First-principles data

Compound  Symmetry  System  Functional  Result
Sn2Zn3Cs2S8  C2  -  r2SCAN  D_calc 4.19 g/cm³; formation energy with respect to competing phases 64 meV/atom; E_coh per atom 3.29 eV per atom
PbSi2O6  P-31m  -  PBE0  calculated energy band gap 3.60 eV
SnGe2  Pmma  (001) slab  r2SCAN  surface energy per unit area 0.74 J/m2
Sc4O4N  R-3m  -  r2SCAN  magnetic moment 0.00 Bohr magnetons per atom